First-principles data

Crystal, Symmetry, Case, Method, Remark, Surface energy [J/m²]
CuSb, P6₃/mmc, (0001) facet, DFT-r2SCAN, -, 0.54
LuHfTaN₄, P2₁, (001) facet, DFT-r2SCAN, -, 1.72
CsScS₂, R3̄m, (101̄7) facet, r2SCAN+rVV10, -, 0.48
K₃HgInS₄, P2₁2₁2₁, (001) facet, DFT-r2SCAN, -, 0.24
Rb₈Ce₂GdTaS₁₂, C2, (110) facet, r2SCAN+rVV10, -, 0.47
Gd₃SiO₅N, Cmc2₁, (201) facet, DFT-r2SCAN, may be polar, 1.46
SrLa₂Ga₂O₇, I4/mmm, (101) facet, DFT-r2SCAN, -, 1.24
Ni₇Pt, Fm3̄m, (110) facet, DFT-r2SCAN, -, 2.37
ordered Ba₀.₅Sr₁.₅Hf₀.₅Ti₀.₅O₄, Amm2, (100) facet, DFT-r2SCAN, -, 1.02
3R-NbS₂, -, (112̄0) facet, r2SCAN+D4, -, 1.33
ordered Ba₀.₅Sr₀.₅I₂, P2₁2₁2₁, (101) facet, r2SCAN+rVV10, perhaps lowered by a distortion, 0.27
K3NaSn4O6, R3, (12-32) surface, DFT-r2SCAN, -, 0.50